We ran r2SCAN on the (101) surface plane of GaAg2BSe4 [I-4, #82] and found that its specific surface energy is 0.29 J m-2.